crystal	case	method	remark	result
monoclinic gallium oxide	Al(Ga)-Fe(Ga) pair, net charge 0, electron spin 5/2, host Ga sites with 6 bonds to O averaging 2.00 Å and 6 averaging 2.00 Å, symmetry close to C1	DFT-HSE06	-	net unpaired spin on all aluminum atoms combined 0.00 electrons; net unpaired spin on all iron atoms combined 4.31 electrons; net unpaired spin on all gallium atoms combined 0.03 electrons; net unpaired spin on all oxygen atoms combined 0.66 electrons
amorphous gallium zinc oxide with an atomic Ga:Zn ratio of 1:5	O atom (bonded to 4 Zn at 1.94 to 1.97 Å), quenched sample no. 7, free of defects	r2SCAN with semicore states	such values missed their lab check; a learned potential made the glass	¹⁷O C_Q 1.61 MHz